In2GaSb3 (Imm2) by PET-OMAD-S+D3(BJ) (machine-learned potential) → atomic volume 31.3 Å3/atom
YScTi2O7 (C2), +1% uniaxial strain along [100] by SevenNet-l3i5 (machine-learned potential) → atomic volume 14.2 Å3/atom